DFT results

Task: estimate the DFT (PBEsol) result for BiSbTe [P3m1] (+1.5% [1-100] uniaxial strain).
Answer: σ (uniaxial, tension positive) 0.559 GPa

Task: estimate the SevenNet-0 (machine-learned potential) result for Fe4Co3Ni [Cmmm] (+1.5% uniaxial strain along [010], other dimensions held) (remark: doubtful: it relaxed to a cell whose proportions differ from the given one's by over 8%).
Answer: σ (uniaxial, tension positive) 1.859 GPa

Q: What does DFT (PBE) give for InGaN2 [Pmc2_1] (uniaxial ε_[001] = -1.5%, ε_⊥ = 0) (remark: doubtful)?
A: The σ (uniaxial, tension positive) is -4.098 GPa.

Q: What does WC give for Sn2CSi5 [Cmm2] (-3% [100] uniaxial strain)?
A: The σ (uniaxial, tension positive) is -2.143 GPa.

Q: What does DFT (PBE) give for CuRu2P2I2 [F-43m] (-0.5% [111] uniaxial strain) (remark: doubtful)?
A: The σ (uniaxial, tension positive) is -0.562 GPa.

Task: estimate the DFT (PBEsol) result for CuGaSe2 [P4/mmm] (+3% uniaxial strain along [001]) (remark: doubtful).
Answer: σ (uniaxial, tension positive) 3.745 GPa

Task: estimate the DFT (PBEsol) result for CoB [Pnma] (+2% uniaxial strain along [100], other dimensions held).
Answer: σ (uniaxial, tension positive) 8.367 GPa

Q: What does DFT-LDA give for AgInSn2 [P-6m2] (uniaxial ε_[11-20] = -3%, ε_⊥ = 0)?
A: The σ (uniaxial, tension positive) is -2.326 GPa.

Q: What does DFT (PBE) give for InAl5 [P2/m] (uniaxial ε_[001] = +2.4%, ε_⊥ = 0)?
A: The σ (uniaxial, tension positive) is 3.125 GPa.

Q: What does DFT (PBE) give for Cs4SnPI3 [P-6m2] (uniaxial ε_[0001] = +1.5%, ε_⊥ = 0)?
A: The σ (uniaxial, tension positive) is 0.691 GPa.

Q: What does DFT-LDA give for BaZn2As2 [Pnma] (uniaxial ε_[100] = +3%, ε_⊥ = 0)?
A: The σ (uniaxial, tension positive) is 2.394 GPa.

Task: estimate the DFT (PBEsol) result for Sc6InN7 [R-3m] (uniaxial ε_[11-20] = -3%, ε_⊥ = 0).
Answer: σ (uniaxial, tension positive) -13.88 GPa

Q: What does DFT (PBE) give for LaSnAlTiO6 [F-43m] (uniaxial ε_[111] = +2%, ε_⊥ = 0)?
A: The σ (uniaxial, tension positive) is 1.117 GPa.

Q: What does DFT (r2SCAN) give for CaFeSi2O6 hedenbergite (uniaxial ε_[001] = -2.25%, ε_⊥ = 0)?
A: The σ (uniaxial, tension positive) is -6.241 GPa.

Task: estimate the DFT-LDA result for α-GeSe [Pnma] (-4.5% uniaxial strain along [001]).
Answer: σ (uniaxial, tension positive) -1.244 GPa

Task: estimate the WC result for B-alpha cesium tin iodide (uniaxial ε_[111] = +2.4%, ε_⊥ = 0).
Answer: σ (uniaxial, tension positive) 0.523 GPa

Task: estimate the DFT (r2SCAN) result for W3MoO12 [Amm2] (+2.4% [010] uniaxial strain).
Answer: σ (uniaxial, tension positive) 5.452 GPa

Q: What does DFT-LDA give for AlCu [P-6m2] (+2% [1-100] uniaxial strain) (remark: doubtful)?
A: The σ (uniaxial, tension positive) is 2.430 GPa.

Task: estimate the DFT (PBE) result for distrontium cuprate [Immm] (-1.5% [010] uniaxial strain) (remark: doubtful).
Answer: σ (uniaxial, tension positive) -2.369 GPa

Q: What does DFT-LDA give for wurtzite CdSe [P63mc] (+3% uniaxial strain along [11-20], other dimensions held)?
A: The σ (uniaxial, tension positive) is 2.292 GPa.

Q: What does DFT-LDA give for Ti3AlN [Pm-3m] (+1% uniaxial strain along [110])?
A: The σ (uniaxial, tension positive) is 1.100 GPa.

Task: estimate the DFT (PBEsol) result for RbCuTiN2 [P-4m2] (uniaxial ε_[001] = +1.5%, ε_⊥ = 0) (remark: doubtful).
Answer: σ (uniaxial, tension positive) 1.846 GPa

Task: estimate the DFT (PBE) result for Cu2In2Se3S [C2] (-0.8% [010] uniaxial strain) (remark: doubtful).
Answer: σ (uniaxial, tension positive) -0.280 GPa

Q: What does DFT (PBE) give for Cu7In3 [C2] (-1% [010] uniaxial strain) (remark: doubtful)?
A: The σ (uniaxial, tension positive) is -0.838 GPa.

Q: What does DFT (PBE) give for Ni3Cu2Al5 [P4/mmm] (-3% uniaxial strain along [110])?
A: The σ (uniaxial, tension positive) is -5.561 GPa.

Task: estimate the DFT (r2SCAN) result for Ti3V2N5 [R-3m] (+2% [0001] uniaxial strain).
Answer: σ (uniaxial, tension positive) 8.463 GPa

Task: estimate the rev-vdW-DF2 result for WMo3Te8 [Imm2] (uniaxial ε_[001] = +3.6%, ε_⊥ = 0).
Answer: σ (uniaxial, tension positive) 4.066 GPa

Q: What does DFT (PBEsol) give for TaNi3Cu3Ga [Pmmm] (-2.4% [100] uniaxial strain) (remark: doubtful)?
A: The σ (uniaxial, tension positive) is -1.328 GPa.

Task: estimate the DFT (r2SCAN) result for RbAu3S2 [C2/m] (-2.25% uniaxial strain along [010]).
Answer: σ (uniaxial, tension positive) -3.689 GPa

Q: What does DFT (PBEsol) give for CoCu [P-6m2] (-1.6% [11-20] uniaxial strain) (remark: doubtful)?
A: The σ (uniaxial, tension positive) is -4.205 GPa.

Task: estimate the DFT (r2SCAN) result for WMoC2 [Pmm2] (-0.8% [010] uniaxial strain) (remark: doubtful).
Answer: σ (uniaxial, tension positive) -4.784 GPa

Q: What does DFT (PBE) give for FeI3O9 [P6_3] (+0.8% [0001] uniaxial strain) (remark: not the ground state)?
A: The σ (uniaxial, tension positive) is 0.167 GPa.